Simulation summary

Q: What does r2SCAN shifted to the HSE06 gap give for BaCF (C2/m)?
A: The RI at 589 nm (vibration direction 34° from a) is 1.67, the refractive index along the b axis at 589 nm is 1.67 and the principal refractive index at 589 nm (axis inclined 29° to c) is 1.82.